We ran GGA-PBEsol on AgBi4Li3O8Se4Zr2 (C222) (remark: doubtful: the cell and its end members may not have kept one structure) and found that its energy of mixing from Li2Bi2ZrO4Se2 and Ag2Bi2ZrO4Se2 in the I4/mmm structure is -1.777 meV/atom. When Ag3Bi4LiO8Se4Zr2 (C222) is calculated with GGA-PBEsol (remark: doubtful: the cell and its end members may not have kept one structure), the energy of mixing from Li2Bi2ZrO4Se2 and Ag2Bi2ZrO4Se2 in the I4/mmm structure is -0.239 meV/atom.